Simulation summary

## rhombohedral BaTiO3 [R3m], Co substituting for Ti, 1 in 9
r²SCAN+rVV10 results
net spin magnetic moment per cell: 5 μB
largest local spin magnetic moment μ_spin: 3.110 μB

## HfPt2S2Se4 [C2/m, monoclinic]
MS-PBEl results
remark: doubtful
conduction-band effective mass: 0.77 m_0

## barium chromate(VI) [I4_1/amd, tetragonal]
r²SCAN results
formation enthalpy: -2.48 eV atom⁻¹
lab value: BaCrO4 (Pnma): formation enthalpy -1446 kJ/mol (298 K)

## MgBeSe2 [Cm, monoclinic]
HSE results
cell length a: 12.89 Å
length of lattice vector b: 3.867 Å
c-axis lattice parameter: 6.924 Å
crystal density: 3.727 g cm⁻³
mean distance to the closest neighbouring atom: 2.321 Å
lattice angle β of the conventional cell: 98.97 °

## 1T-zirconium(IV) telluride [P-3m1, trigonal], Cu_Zr, sublattice concentration 1/9
HSE results
mean density of states in a window of roughly ±0.4 eV centred on EF: 0.260 states/eV per atom

## Ca3WN3 [P6_3/m, hexagonal]
HSE results
mean density of states in a window of roughly ±0.4 eV centred on EF: 0.188 states/eV per atom

## MgCd3Hg4Te8 [Pm, monoclinic], Pb_Hg (site 1 of 4), sublattice concentration 1/8
HSE results
ΔE_sub: 0.39 eV

## Si4Sn3Ge [P-43m], neutral Si-on-Ge antisite, 32-atom cell
r²SCAN results
mean density of states in a window of roughly ±0.4 eV centred on EF: 0.017 states/eV per atom